rev-vdW-DF2//r²SCAN+rVV10 predicts that the reaction AcOH → OAc* + H* (by O-H scission, opening one of the surface's Si-N bonds; AcOH = acetic acid) on a-Si₃N₄ with 4.3 NH₂/nm² and 4.3 NH/nm² (1.16 nm² cell) (remark: not checked against measurements; its edge-sharing tetrahedra may be unusually reactive; one patch of a glass that a learned potential made; the slab has a lower form) has a reaction energy to the adsorbed products, relative to the separated reactants of -1.13 eV.

CCSD(T)//ωB97X-D3(BJ) gives the loss of O⁻ from SeO₂Cl₂ on gas-phase electron attachment to leave neutral SeOCl₂ (remark: not checked against measurements) an Eth (thermochemical, 0 K) of 0.90 eV.

r²SCAN+rVV10 gives the reaction SiHCl3(g) → SiCl3* + H* (dissociative adsorption) at two neighbouring top atoms (bare Si and bare Si) on otherwise H-terminated Si(111) (1.15 nm² cell) a product-state bond length of the newly formed Si–Si bond of 2.34 Å and a d_H-Si (new bond, final state) of 1.49 Å.

PBEsol predicts that a Zn substitutional on Ga in gallium antimonide (charge -1) has a Zn–Sb interatomic distance (4 closest Sb neighbours) of 2.60 Å.

HSE06 (relaxed in HSE06) gives interstitial O in amorphous In-Ga-Zn oxide (In:Ga:Zn = 10:1:1) (at a site where it rests at charge 0 as a peroxide ion, with O bonded to In at 2.09 Å, In at 2.24 Å, and O bonded to Zn at 2.06 Å, In at 2.14 Å) (remark: a learned potential made the glass; not checked against measurements, and a related check on crystals missed; the RPA puts such levels lower in energy; one site in one model) a charge-state transition level (0/−2) under the CBM of 0.81 eV.

transition-state theory on optB88-vdW//r²SCAN+rVV10 gives the reaction O-H* + Hf(NMe2)4 → O-Hf(NMe2)3* + HNMe2 (Hf(NMe2)4 = tetrakis(dimethylamido)hafnium) at a full inhibitor layer of bis(dimethylamino)dimethylsilane (bound by SiMe2(NMe2)2 + H* → SiC4H12N* + C2H7N; 2.1 per nm²) on a-SiO₂ with an OH site density of 4.1 sites/nm² (1.45 nm² cell, gas at 10 Pa) (remark: not checked against measurements; one patch of a glass that a learned potential made; the slab has a lower form; with estimated vibrations) an activation energy for reaction out of the adsorbed state from the Arrhenius equation at 250 °C of 0.53 eV, a log k (base 10, k in s⁻¹) for the surface reaction from the adsorbed state at 250 °C of 6.1, a log10 of the backward rate constant (s⁻¹) at 250 °C of 4.0, an Arrhenius activation energy for desorption of the gaseous product at 250 °C of 0.37 eV, a lg(k_des/s⁻¹) for gaseous product desorption, T = 250 °C of 11.9 and a base-10 logarithm of the reactive sticking coefficient, 250 °C of -4.5.

scalar-relativistic Hartree-Fock gives a neutral Na atom interacting with a neutral Te atom in vacuum (lowest electronic state found, head-on collision, by centre-of-mass energy) (remark: not checked against measurements) a minimum internuclear distance at a collision energy of 1 eV of 2.124 Å, a minimum internuclear distance at a collision energy of 3 eV of 1.938 Å, a minimum internuclear distance at a collision energy of 10 eV of 1.619 Å, a minimum internuclear distance at a collision energy of 30 eV of 1.297 Å, a minimum internuclear distance at a collision energy of 100 eV of 1.002 Å and a minimum internuclear distance at a collision energy of 300 eV of 0.765 Å.

rev-vdW-DF2 gives the activated complex for hydrogen diffusion into the (111) face of copper (2.0 H atoms/nm², between its most stable site on the surface and that up to 2.15 Å deep) a frequency ν of the softer of the two H vibrations perpendicular to the diffusion path, host held fixed of 1279 cm^-1 and a wavenumber ν̃ of the higher of two localised H modes across the path in a static lattice of 1284 cm^-1.

transition-state theory on optB88-vdW//r²SCAN+rVV10 gives the reaction [C6H5N]H* + Mo(NtBu)2(NMe2)2 → [C6H5N]Mo(NtBu)2(NMe2)* + HNMe2 (Mo(NtBu)2(NMe2)2 = bis(tert-butylimido)bis(dimethylamido)molybdenum) at a full inhibitor layer of aniline (bound by aniline + OH* → C6H6N* + H2O; 4.5 per nm²), less one molecule per cell, on a-Al₂O₃ with an OH site density of 7.2 sites/nm² (1.11 nm² cell, gas at 10 Pa) (remark: not checked against measurements; crowded by its periodic images; one patch of a glass that a learned potential made; the slab has a lower form; with estimated vibrations) an activation energy for reaction out of the adsorbed state from the Arrhenius equation at 250 °C of 2.70 eV and a log k (base 10, k in s⁻¹) for the surface reaction from the adsorbed state at 250 °C of -15.9.

LDA gives perovskite-structured SrTiO₃ ((110) film clamped to the lattice of SrNbO3, space group Cc, pseudocubic axes a ≤ b) (remark: the same calculation in r2SCAN+rVV10 missed its lab check; the cell is polar, so this may be a frozen ferroelectric's response; its symmetry isn't settled; r2SCAN+rVV10 missed a lab check of how strain shifts anatase's soft mode; omits the quantum motion that keeps real SrTiO3 non-polar) a frequency of the soft mode polarized along a of 95 cm^-1, a soft-mode wavenumber along b of 95 cm^-1, a soft-mode frequency along the c axis of 61 cm^-1, a Δε_soft/ε_ion along a of 0.35, a ratio of the soft-mode dielectric strength to the ionic permittivity along b of 0.35 and a fraction of the c-axis ionic permittivity due to the soft mode of 0.25.

HSE06 gives molecular O₂ at an interstitial site in a-InGaZnO₄ with a reduced density of 5.24 g/cm³ (at a site beside a void where it rests at charge 0 as a triplet O2 molecule, with O bonded to no metal, and O bonded to no metal) (remark: a learned potential made the glass; not checked against measurements, and a related check on crystals missed; one site in one model) an effective two-electron correlation energy (U_eff) of 0.14 eV.

PBEsol gives the Σ17 [11̄0] symmetric tilt boundary with (223) boundary planes in CsCl-type RhAl (remark: not checked against measurements) an excess energy of the grain boundary per unit area of 1.599 J/m².

r²SCAN gives an In atom (neighbours O at 2.03, 2.08, 2.13 and 2.14 Å; nearest metal Zn at 2.94 Å; 2.15 Å from the defect) at an O vacancy (charge +2; the missing O was bonded to 4 In; nearest metals In at 2.1 Å, In at 2.2 Å, In at 2.4 Å, In at 2.8 Å and Zn at 3.0 Å) in amorphous indium zinc oxide with an atomic In:Zn ratio of 1:2 (remark: not checked against measurements; a learned potential made the glass; includes a lasting rearrangement of the glass; without the cell's charged background, about 0.2 eV higher per unit of positive charge; with the core hole its sign may differ) an initial-state In 1s core-level binding energy shift relative to the In average in the defect-free film of 0.63 eV and an initial-state In 1s core-level binding energy shift relative to the same atom in the defect-free structure of 0.49 eV.

optB88-vdW//rev-vdW-DF2 predicts that the surface reaction Al(CH₃)(ads) + H(ads) → Al(ads) + CH₄(ads) on Co(0001) (remark: this method puts whole depositions too far uphill) has a reaction energy with each species adsorbed separately of 0.68 eV.

HSE06 ΔSCF on r²SCAN+rVV10 geometries predicts that a C atom (bonded to 3 H and C) of intact adsorbed acetic acid on clean GaN(101̄0) (coverage 1.01 per nm²) (remark: not checked against measurements; at best metastable, as a reacted form is lower) has a C 1s core-electron binding energy shift (ΔCEBE) relative to C bound to 3 H and C in an isolated AcOH molecule of -2.71 eV.

RPBE//rev-vdW-DF2 gives the fragmentation Ta(NH₃)F₂(a) → TaF₂(a) + NH₃(a) on (101̄1)-oriented ε-TaN with nitrogen termination (remark: this method puts whole depositions too far uphill) a reaction energy with each species adsorbed separately of -0.44 eV.

CCSD(T)//ωB97X-D3(BJ) gives gaseous ZrOBr (name: bromooxozirconium) (remark: not checked against measurements) a first vertical ionization energy of 7.15 eV, an IP_ad of 7.12 eV, an adiabatic electron affinity EA_ad of 1.75 eV and a vertical detachment energy (VDE) of the anion of 1.78 eV.

RPBE on rescaled rev-vdW-DF2 geometries gives outward diffusion of C at the Si-terminated C54-TiSi2(111) surface (axes a < b < c, 1.5 C atoms/nm², from its most stable site up to 2.15 Å deep to that on the surface) (remark: not checked against measurements; the clean surface is partly reconstructed; a host atom moved far off its site) a zero-point-exclusive overall barrier height of 0.60 eV.

r²SCAN predicts that the inversion domain boundary of the type IDB* on (10-10) in ZnO (P63mc) (under 3% tensile strain along the plane's normal, counting the work against that constant stress, repeated every 32 Å) (remark: not checked against measurements; a shift away from the gap comes only from the repetition) has a computed decrease in band gap of 0.010 eV, a ΔEv relative to the perfect crystal of 0.020 eV and an E_CBM − E_CBM(perfect crystal) of 0.010 eV.

HSE06 (relaxed in HSE06) predicts that N on O's site in amorphous In-Ga-Zn oxide (In:Ga:Zn = 1:2:1) (at an O site originally bonded to Ga at 1.82 Å, Ga at 1.85 Å, Ga at 2.09 Å) (remark: a learned potential made the glass; not checked against measurements, and a related check on crystals missed; one site in one model) has an incorporation energy of ½N₂ into the O vacancy (initial charge 0, final charge -1, Fermi energy at the CBM, negative if exothermic) of 0.14 eV and an incorporation energy of ½N₂ into the O vacancy (initial charge +2, final charge -1, Fermi energy at the CBM, negative if exothermic) of -1.08 eV.

r²SCAN-D4//PBE0-D3(BJ) predicts that the gas-phase reaction HfCl → Hf + Cl (remark: not checked against measurements; spin-orbit coupling is treated only roughly; the program warned about an electronic state) has a DH_298 (bond dissociation enthalpy) of 475.3 kJ mol⁻¹.

ωB97X-D3(BJ) gives the formation of PtH(SiH₃)(CH₃)₂(CO)₂ from Pt(CH₃)₂(CO)₂ and SiH₄ by gas-phase oxidative addition a Hirshfeld charge of the platinum atom in the product of 0.32 e.

LDA predicts that the monoclinic polymorph of HfO₂ (P21/c) with 75% overall cation-site Zr occupancy built up by filling adjacent cation layers in turn parallel to the bc plane of the polar phase (stress-free, Zr24Hf8O64 cell) (remark: not checked against measurements) has an average ion-clamped dielectric constant ε∞ of 5.22.

r²SCAN gives polar orthorhombic (Pca21) ZrO₂ with Mg on 3.12% of the cation sites and compensating vacancies on 1.56% of the O sites ((001) film at +2% biaxial strain, one quasi-random Zr31MgO63 cell, single domain, axis 1 the long one and 3 along the polarization as counted from fluorite) (remark: not checked against measurements) an elastic tensor component C11 of 208 GPa, an elastic tensor component C22 of 345 GPa, an elastic tensor component C33 of 345 GPa, an elastic tensor component C23 of 105 GPa, an elastic tensor component C13 of 59 GPa and an elastic tensor component C12 of 56 GPa.